DFT results

According to HSE06, CaAu$_2$O$_2$ (I4$_1$/amd, no. 141) has a theoretical lowest direct bandgap of 1.80 eV and a theoretical band gap in the presence of spin-orbit coupling of 1.29 eV.